Computed values

crystal & case & theory & remark & initial-state Zn 1s binding-energy shift (relative to its element's mean in the defect-free film) [eV] & initial-state Zn 1s binding-energy shift (relative to the same atom without the defect) [eV] \\
\hline
amorphous phase of InGaZnO$_{4}$ (270 K/ps quench) & Zn atom (bonded to 4 O; 3.77 Å from the defect) at interstitial H (charge -1; as a hydroxyl; nearest metals Ga at 2.4 Å, In at 2.6 Å, In at 2.6 Å, Zn at 3.0 Å and Ga at 3.2 Å) & r²SCAN & not checked against measurements; a learned potential made the glass; it may ionize in a larger cell; metals trap two of the electrons, and in HSE06 such forms are almost never as stable as charge +1; includes a lasting rearrangement of the glass; without the cell's charged background, about 0.2 eV higher per unit of positive charge; with the core hole its sign may differ & -0.03 & -0.01 \\